DFT results

According to a collision-limit estimate on PBE0-D3(BJ), the gas-phase reaction Si(SiMe3)Cl3 → SiCl3 + SiMe3 (remark: not checked against measurements) has a log10 of an upper bound on the high-pressure rate constant in s⁻¹ (200 °C) of -17.5, a log10 of an upper bound on the high-pressure rate constant in s⁻¹ (300 °C) of -11.0 and a log10 of an upper bound on the high-pressure rate constant in s⁻¹ (400 °C) of -6.5.

At the LC-ωPBE-D3(BJ)/SMD//B3LYP-D4 level, the exchange reaction Si(OSiH3)3(OP(O)(OH)2) + HF → SiF(OSiH3)2(OP(O)(OH)2) + SiH3(OH) in aqueous medium (undissociated molecules at 1 mol/L in pure water, no explicit solvent) (remark: checked against only a few measurements; the continuum hydrates HF too weakly) shows a Gibbs energy of reaction at 25 °C of -19.0 kJ/mol.

According to B3LYP-D4/C-PCM with no outer waters, [Ga(C2H3O2)(H2O)5]²⁺ dissolved in water (octahedral, singlet, ligand bound by 1 carboxyl O; ligand, in any protonation state: acetate) has a bond length from Ga to the ligand's carboxyl O of 1.931 Å, a shortest bond length from Ga to water of 1.979 Å and a longest bond length from Ga to water of 2.033 Å.

At the harmonic transition-state theory on rev-vdW-DF2 level, the conversion of star-type C4* to CCC* by loss of C* on the aluminum-terminated (100) face of RuAl (star-C4: three bare carbon atoms around a fourth) (remark: this method missed its lab check on barriers) shows a log10 of the forward rate constant in s⁻¹ (200 °C) of 9.7, a log10 of the forward rate constant in s⁻¹ (300 °C) of 10.4, a log10 of the forward rate constant in s⁻¹ (400 °C) of 10.8 and a log10 of the backward rate constant in s⁻¹ (300 °C, per site at unit coverages) of -1.1.

According to RPBE//PBE0-D3(BJ), the gas-phase reaction AlH2(CH3CH(CH3)O) → AlH2(CH3CHO) + CH3 (remark: not checked against measurements) has a reaction enthalpy at 298 K of 303.5 kJ/mol.

At the LAK level, tetragonal palladium gallium phosphide Pd5GaP [No. 123] (r2SCAN structure) (remark: the lattice has imaginary phonons at 295 K in one or more functionals) shows a mean Fermi velocity of 7.32 ×10⁵ m/s.

According to r2SCAN-D4//ωB97X-D3(BJ), the gas-phase dissociative ionization e⁻ + SnCl4(py) → SnCl4⁺ + pyridine + 2 e⁻ (py: pyridine) (remark: not checked against measurements) has a thermochemical threshold energy at 0 K of 11.71 eV.

According to LAK on r2SCAN geometries, an O atom (bonded to 2 In and 1 Zn; 1.61 Å from the defect) at an O vacancy holding two H (charge +2; as one H on metal and a hydroxyl; the missing O was bonded to 2 In and 2 Zn; nearest metals In at 2.2 Å, In at 2.6 Å, Zn at 2.7 Å, Zn at 3.0 Å and In at 3.8 Å) in amorphous In-Ga-Zn oxide (In:Ga:Zn = 2:1:2) (remark: such values missed their lab check; a learned potential made the glass; the structure isn't a minimum in HSE06) has a quadrupole coupling C_Q of ¹⁷O of 3.76 MHz.